DFT results

When Mn5LiO8 [I-4m2, No. 119] is calculated with r2SCAN, the average volume per atom is 10.4 Å3/atom.